Computed values

When the (100) surface of ZnCo2F6 (P42/mnm) is calculated with DFT (r2SCAN), the γ_surf is 0.73 J m-2.
When the (116) surface of La2FeO4 (I4/mmm) is calculated with DFT (r2SCAN), the γ_surf is 0.92 J m-2.
When the (0001) surface of MgMnTeO6 (P312) is calculated with r²SCAN+U, the γ_surf is 0.86 J m-2.
When Mg₃Ta₄O₁₂F₂(101̄1) (P3) is calculated with DFT (r2SCAN), the γ_surf is 1.20 J m-2.
When a (112) slab of Ni-Pt compound Ni₄Pt₇ (P1̄) is calculated with DFT (r2SCAN), the γ_surf is 1.70 J m-2.
When the (111) surface of TlScO3 (Ibca) is calculated with DFT (r2SCAN), the γ_surf is 0.82 J m-2.
When a (310) slab of indium gallium nitride (In₂GaN₃) (Cmc2₁) is calculated with DFT (r2SCAN), the γ_surf is 1.55 J m-2.
When Be₂SiC₂(101) (P4₂/nmc) is calculated with r²SCAN+rVV10, the γ_surf is 2.13 J m-2.
We ran DFT (r2SCAN) on CsRb₂Cu₃(AsO₄)₂(011̄2) (R3̄m) and found that its γ_surf is 0.35 J m-2.
When the (010) surface of KZn8GaAl10S24 (P1) is calculated with DFT (r2SCAN) (remark: may be polar), the γ_surf is 0.67 J m-2.
When BaAg₂GeS₄(100) (I222) is calculated with r²SCAN+rVV10, the γ_surf is 0.48 J m-2.
When a (010) slab of TlO(OH) (Pmn2₁) is calculated with r²SCAN+rVV10, the γ_surf is 0.87 J m-2.
When Mg₂SnSiN₄(010) (Pc) is calculated with r²SCAN+rVV10, the γ_surf is 2.14 J m-2.
We ran DFT (r2SCAN) on PaHf₂O₂N₃(100) (Cmcm) and found that its γ_surf is 1.25 J m-2.
We ran r²SCAN+rVV10 on a (010) slab of Ni₃B (trinickel boride) (Pnma) (ISPIN = 1) and found that its γ_surf is 3.02 J m-2.
When a (112̄0) slab of yttrium gold telluride (YAuTe₂) (P3m1) is calculated with DFT (r2SCAN) (remark: perhaps lowered by a distortion), the γ_surf is 0.35 J m-2.
We ran DFT (r2SCAN) on the (010) surface of BeIr2O4 (Pnma) and found that its γ_surf is 1.79 J m-2.
We ran DFT (r2SCAN) on the (111) surface of Pt3In3Ge4 (Im-3m) and found that its γ_surf is 0.67 J m-2.
We ran r²SCAN+rVV10 on NaBiTeSe(112̄0) (R3m) and found that its γ_surf is 0.57 J m-2.
When a (001) slab of rubidium hafnium tantalum nitride (Rb₂Hf₅TaN₉) (Cm) is calculated with DFT (r2SCAN) (remark: may be polar), the γ_surf is 0.38 J m-2.
When the (10-17) surface of Zr6CN3 (R3) is calculated with DFT (r2SCAN), the γ_surf is 2.26 J m-2.
We ran DFT (PBEsol) on a (100) slab of barium platinum silicide (BaPtSi) (P2₁3) and found that its γ_surf is 1.12 J m-2.
We ran DFT (r2SCAN) on L12 NbRu₃(110) and found that its γ_surf is 2.71 J m-2.
When a (100) slab of Tl₂WO₄ (thallium tungstate) (P1̄) is calculated with r²SCAN+rVV10, the γ_surf is 0.42 J m-2.